DFT results

formula; symmetry; system; method; remark; result
Pb₂CdS₂Se; P3m1, no. 156; -; PW91; doubtful: the run may have ended in a false, metastable or unconverged electronic or spin state; computed band gap 0.00 eV
Y2HgSe4; P3m1; at 1.5 GPa; PBEsol; -; "lattice constant a 4.612 Å; lattice constant c 12.08 Å; density 5.181 g/cm³; mean distance to the nearest neighbour 2.617 Å; mean distance from the Hg site to its 4 nearest neighbours 2.717 Å"
BiSbTe₃; -; nanosheet; PBEsol; -; electron affinity 4.37 eV
TiMoCo₄; F4̄3m, no. 216; -; WC; -; density of states within about 0.2 eV of the Fermi level 1.716 states/eV per atom
Ga6Al2P7As; P3m1; -; WC; -; hole mass (harmonic mean over directions) 0.312 m_e
Al7N2P3As2; Imm2; -; GFN1-xTB (tight binding); -; volume 18.5 Å³ per atom
WMoS₄; -; nanosheet, -1% biaxial strain in its plane; PBE; without LO-TO splitting; highest zone-center phonon 452 cm⁻¹
wurtzite SiGe; -; -; PBE; doubtful: it includes the strain energy of another functional's geometry; formation energy 0.05 eV per atom
defect chalcopyrite CdIn₂Se₄; -; -; vdW-DF-cx; -; "elastic constant C33 50.01 GPa; elastic constant C44 24.53 GPa; Poisson's ratio (Hill average) 0.304; longitudinal speed of sound in a polycrystal 3.218 km/s; transverse speed of sound in a polycrystal 1.706 km/s; elastic Debye temperature 186.2 K"
In₂Ga₅As₇; R3m, no. 160; +2% biaxial strain in the (0001) plane; PET-OMAD-S (machine-learned potential); -; volume 25.0 Å³ per atom
ZrSn₃Se₈; R3̄m, no. 166; -; PBE; doubtful; density of states within about 0.4 eV of the Fermi level 0.248 states/eV per atom
HfSe2; I-42d; -; PBE; -; volume 35.6 Å³ per atom